First-principles data

[Boltzmann equation in r²SCAN] willemite-type zinc germanate: coherence fraction κC/(κP + κC) at 300 K from r2SCAN BTE calculations = 11.62 %, κph anisotropy (most conductive over least conductive direction) at T = 300 K in r2SCAN = 1.88, lowest directional κL at 300 K (r2SCAN) = 3.75 W/m-K, mode-averaged phonon linewidth normalized by frequency at 300 K with the r2SCAN meta-GGA = 1.8 %, average lattice thermal conductivity at 300 K from the Boltzmann transport equation with r2SCAN = 4.85 W/m-K
[r²SCAN+U] Ni3Sb4O6F6 [I-43m]: formation energy = -1.90 eV atom⁻¹
[Boltzmann equation in r²SCAN+rVV10] orthorhombic TiGeTe₄ [Cmc2₁, No. 36]: coherence fraction κC/(κP + κC) at 300 K from r2SCAN BTE calculations = 2.00 %, ratio of maximum to minimum directional lattice thermal conductivity at 300 K from the Boltzmann transport equation with the r2SCAN functional = 7.02, minimum over directions of the lattice thermal conductivity (LTC) at 300 K using r²SCAN with a dispersion correction = 0.89 W/m-K, mean relative phonon linewidth at 300 K (dispersion-corrected r2SCAN) = 1.4 %, average lattice thermal conductivity at 300 K from the Boltzmann transport equation with r2SCAN = 3.11 W/m-K
[r²SCAN] orthorhombic PdNi₂Zr₂ [Immm, No. 71]: shear modulus = 28 GPa, Young's modulus (Y) = 80 GPa
[r²SCAN] tetragonal Cu₄Pd₈La [I4/mmm, No. 139]: formation energy = -0.34 eV atom⁻¹
[r²SCAN] monoclinic Rb₂SiS₃ [C2/m, No. 12]: formation energy = -1.31 eV atom⁻¹
[r²SCAN+rVV10] triclinic PdTeCl₂ [P-1, No. 2]: calculated density = 5.22 g/cc, decomposition energy (negative if stable) = 4 meV per atom, atomization energy per atom = 3.05 eV atom⁻¹
[r²SCAN+D4] α-GeSe [Pnma]: lattice contribution to the thermal conductivity at 300 K, maximized over direction (Boltzmann equation, r2SCAN functional) = 9.37 W/m-K